[DFT-LDA] LiLuNiSn (space group F-43m): mean electron mass = 0.72 electron masses
[r²SCAN+D3(BJ)] ordered Cs0.25K0.75H (space group I4/mmm, no. 139): volume = 24.8 Å³ per atom
[rVV10] NbSnS2Se2 (space group P-6m2): density of states within about 0.2 eV of the Fermi level = 0.647 states/eV per atom
[PET-OMat-S (machine-learned potential)] MoTiCN (space group P2/m, no. 10): bulk modulus = 282 GPa
[r²SCAN+SOC] AgTaCu2 (space group P-6m2, no. 187): energy of formation = 0.21 eV per atom
[GGA-PBEsol] Sn3Ge8Pb (space group P3m1, no. 156), -1.5% biaxial strain parallel to (11-20) (remark: without LO-TO splitting): top optical phonon = 258 cm⁻¹
[LDA+U] YHBr2 (space group P63/mmc, no. 194): hole mass (harmonic mean over directions) = 1.048 m_e
[HSE] Ga2GeTe (space group I-42d): calculated band gap = 1.03 eV